First-principles data

We ran dielectric-dependent range-separated hybrid r2SCAN on Al on B's site beside a vacancy of N in free-standing monolayer h-BN (remark: the conduction band edge is a weakly bound state; such values missed their lab check) and found that its transition level below conduction band (+1/0) is 4.88 eV and its transition level below conduction band (0/-1) is 2.04 eV.
We ran optB86b-vdW on an antiparallel-stacked PtS2 bilayer in the AbC AcB configuration (8 GPa out-of-plane compression, bottom-to-top site notation, anions capitalized) (remark: not checked against measurements) and found that its valence band maximum relative to the vacuum above is -5.598 eV and its conduction band minimum relative to the vacuum above is -4.797 eV.
We ran r2SCAN+rVV10 on hydroxylated monoclinic HfO2(-111), with 2.3 terminal OH and 2.3 bridging OH per nm², after replacing 1.5 OH per nm² by F (1.31 nm² cell) (remark: from a provisional projection) and found that its mean F-Hf ICOHP (added F bonded to 1 Hf) is -6.17 eV and its mean F-Hf bond order ICOBI (added F bonded to 1 Hf) is 0.69.
We ran ωB97M-V//ωB97X-D3(BJ) on gaseous HfFCl (name: chlorofluorohafnium) and found that its electronic energy of the triplet relative to the singlet is 0.60 eV.
We ran PBE0-D3(BJ)//ωB97X-D3(BJ) on dissociative electron attachment to gas-phase SrI2 yielding I⁻ and SrI (remark: not checked against measurements) and found that its thermochemical threshold energy at 0 K is 0.65 eV.
When the gas-phase dissociative electron attachment e⁻ + ScOCl → ScCl + O⁻ is calculated with CCSD(T)//ωB97X-D3(BJ) (remark: not checked against measurements; a ground state's spin is unsure), the thermochemical threshold energy at 0 K is 5.71 eV.
When an O atom (bonded to 1 In, 1 Ga and 1 Zn at 1.87 to 2.12 Å) in low-density non-crystalline InGaZnO4 (mass density 5.24 g/cm³) (defect-free, melt-quenched sample 1) is calculated with LAK on r2SCAN geometries (remark: such values missed their lab check; a learned potential made the glass), the quadrupole coupling C_Q of ¹⁷O is 4.28 MHz.
When the gas-phase dissociative ionization e⁻ + TaCl(OEt) → TaCl⁺ + OEt + 2 e⁻ is calculated with CCSD(T)//ωB97X-D3(BJ) (remark: not checked against measurements; a ground state's spin is unsure; a structure keeps a stray imaginary mode), the thermochemical threshold energy at 0 K is 13.03 eV.